Calculated properties

We ran r²SCAN+U+rVV10 on monoclinic AlMnCaSrO₅ (Cm, no. 8) and found that its heat of formation is -2.99 eV/atom.
We ran DFT-r2SCAN on hexagonal NiO (P6₃/mmc, no. 194) and found that its ρ_calc is 6.82 g/cm³, its E_hull (compound itself excluded from the hull) is 68 meV/atom and its cohesion energy is 4.85 eV/atom. Experiment gives NiO (Fm-3m) a density of 6.8 g/cm³ (crystallised) and a cohesive energy of 4.8 eV per atom.
When hexagonal Co₂Fe₃Sc (P6/mmm, no. 191) is calculated with DFT-PBE, the volume is 13.4 Å³ per atom.
We ran DFT-PBE on orthorhombic Ba₃P₂ (Immm, no. 71) and found that its ρ_calc is 3.52 g/cm³, its E_hull (compound itself excluded from the hull) is 81 meV/atom, its cohesion energy is 3.48 eV/atom and its electronic density of states at the Fermi level N(EF) is 0.02 per eV per atom.